First-principles data

Crystal	Symmetry	Method	Film's extinction coefficient k at 365 nm	Film's refractive index n at 365 nm
TiNbAlC	P-3m1	r2SCAN, with independent particles	2.41	3.14
LaHg2	P6/mmm	r2SCAN+D4, with independent particles	2.74	2.08
Ta3Ge	I-4	r2SCAN, with independent particles	2.62	2.87
Hg3Pb4	I4/mmm	r2SCAN, with independent particles	3.32	1.01
ScTiO	P4/nmm	r2SCAN, with independent particles	1.78	2.45
Zr3Ag4Zn2	Cccm	r2SCAN, with independent particles	2.66	1.48
triclinic Fe$_{13}$Ge$_{2}$	P-1	r2SCAN+rVV10, with independent particles	2.69	2.59
chalcopyrite ZnGeSb2	I-42d	r2SCAN with the gap of HSE06, with independent particles	2.08	3.67